Formula  Space group  Theory  Remark  Result
SrCaNI  R$\bar{3}$m, rhombohedral  r2SCAN+D3(BJ)-ATM+SOC  doubtful  hole mass (harmonic mean over directions) 3.220 m_e
Cs$_3$SbTe$_3$  R3m, rhombohedral  r²SCAN  -  hole mass (harmonic mean over directions) 1.195 m_e
FrCrSe$_2$  R$\bar{3}$m, rhombohedral  LAK  -  hole mass (harmonic mean over directions) 0.561 m_e; largest spin moment on one atom 3.228 μB
La$_2$FeAlO$_6$  I4/m, tetragonal  r²SCAN  not the ground state  hole mass (harmonic mean over directions) 1.542 m_e; largest spin moment on one atom 4.037 μB
cubic spinel ZnGa$_2$O$_4$  -  HSE06  -  hole mass (harmonic mean over directions) 1.489 m_e
MgBeSi$_2$As$_2$P$_2$  C2, monoclinic  r²SCAN  -  hole mass (harmonic mean over directions) 0.326 m_e; shear modulus (Hill average) 47.76 GPa; Young's modulus (Hill average) 119.8 GPa; energy of mixing from MgBeSi2As4 and MgBeSi2P4 in the I-4 structure 6.092 meV/atom; Poisson's ratio (Hill average) 0.254; longitudinal speed of sound in a polycrystal 6.788 km/s
NbCoPb  F$\bar{4}$3m, cubic  HISS  -  hole mass (harmonic mean over directions) 0.528 m_e; shear modulus (Hill average) 77.66 GPa; Young's modulus (Hill average) 203.2 GPa; elastic constant C11 324.2 GPa; elastic constant C12 102.5 GPa; elastic constant C44 60.99 GPa
LiCdHgGaTe$_4$  I$\bar{4}$, tetragonal  HSE06  -  hole mass (harmonic mean over directions) 0.273 m_e; energy of mixing from LiHg2GaTe4 and LiCd2GaTe4 in the I-42m structure 0.700 meV/atom